Calculated properties

1. O-vacancy defect in low-density a-InGaZnO₄ (4.75 g cm⁻³): DD-PBE0 (remark: a learned potential made the glass; not checked against measurements) standard deviation among samples of the long-range migration barrier measured from the deepest site, charge +2 0.19 eV